Q: What does GGA-PBE give for a neutral missing As atom (site 4 of 4) in GaAl₂BAs₄ in Pm, no. 6 (supercell size: 32 atoms)?
A: The M_tot per cell is 0.922 μ_B and the maximum local spin moment is 0.123 μ_B.